LiNaO [I4/mmm] | MACE-MPA-0+D3(BJ) (machine-learned potential) | structural energy difference relative to the F-43m form 39.29 meV per atom
CrVO4-type titanium orthosilicate | PBEsol | structural energy difference relative to the F-43m form 75.37 meV per atom
InAlSb2 [R3m] | RPBE+D3 (remark: doubtful: it includes the strain energy of another functional's geometry) | structural energy difference relative to the F-43m form -1.22 meV per atom